Calculated properties

MoSi2 in I4/mmm, interstitial Si by r2SCAN meta-GGA (remark: not checked against measurements; may not be converged with the cell's size) -> effective energy of formation of the defect at 300 °C, stoichiometric crystal 5.07 eV
W adatom on the terminating Si layer of the C11b WSi2(112) slab, most stable of the surface-atom displacements tried in the original surface cell by RPBE (remark: not checked against measurements; its lowest form is W on Si's site plus Si adatom; may depend on the cell's size; uses lower magnetic states in which it wasn't relaxed; this form of the face wouldn't be stable in equilibrium; may not be converged with the cell's size) -> effective formation energy at 300 °C relative to the stoichiometric bulk crystal 2.24 eV